First-principles data

Calculations on Sr2TiSnO6 in Fm-3m with r²SCAN yield a volume of 13 Å³ per atom.
With MACE-MPA-0 (machine-learned potential), we obtain for orthorhombic Nb2V2CN3 in Cmmm a volume of 10 Å³ per atom.